- Y2CuAgSe4 (Pm), +1.2% (001) biaxial strain: DFT-r2SCAN lattice constant a 6.678 Å, lattice constant b 4.200 Å, lattice constant c 7.135 Å, density 5.519 g/cm³, mean distance to the nearest neighbour 2.587 Å, shortest distance from Ag to its first shell of neighbours 2.585 Å
- half-Heusler TiCoSb (F-43m): SCAN volume 16.4 Å³/atom
- CuMnO2 (P-1), [100] axis strained uniaxially by -2%: PBEsol+DMFT theoretical band gap 1.64 eV
- C2F6S (P21/m): DD-RSH-CAM theoretical smallest direct gap 9.443 eV